Compound; Case; Method; Q_Ga (Bader, single atom at r = 0.8 Å from the defect centre) [e]; As Bader charge (mean of 3 atoms, 2.5 Å from defect centre) [e]; Ga Bader charge (mean of 3 atoms, 3.9 Å from defect centre) [e]; Ga Bader charge (mean of 3 atoms, 4.2 Å from defect centre) [e]; As Bader charge (mean of 3 atoms, 4.6 Å from defect centre) [e]; Q_As (Bader, single atom at r = 4.8 Å from the defect centre) [e]
zinc-blende gallium arsenide; tellurium-hydrogen pair (Te_As–H_i), defect charge of 0; r²SCAN; 0.74; -0.67; 0.70; 0.65; -0.65; -0.66